DFT results

ωB97X-D3(BJ) gives gaseous Ta(vinyl)Cl4⁻ (doublet, anion of: tetrachloro(vinyl)tantalum) a ∠(Cl–Ta–Cl)_max of 179 °.